First-principles data

PuGeF6 (space group Fm-3m) was studied in DFT (r2SCAN), where its mean electron mass equals 18.00 electron masses.
Within DFT (r2SCAN), PtCrHfO6 (space group P42nm) is found to have a shear modulus of 94.2 GPa, a Young's modulus of 250 GPa, a Poisson ratio of 0.33, a density of 8.76 g/cm³, a hydrostatic bulk modulus of 240 GPa and a universal anisotropy index of 2.1.
Within DFT (r2SCAN), SrGa2Al3 (space group C2/m) is found to have a field gradient Vzz (Sr) of 0.70 ×10²¹ V/m², a field gradient's asymmetry (Sr) of 0.82, a quadrupole coupling size (Sr) of 5.14 MHz and a highest NQR line (Sr) of 0.808 MHz.
Within GW (G0W0@r2SCAN), BaSb2O6 (space group P-31m) is found to have a theoretical band gap of 5.7 eV.